Computed values

Crystal	Symmetry	Case	Theory	Volume [Å³/atom]
HfZrMoRh	F-43m	-	DFT (r2SCAN)	17.6
AuSiAs	R3m	-3% uniaxial strain parallel to [11-20]	optB88-vdW	22.9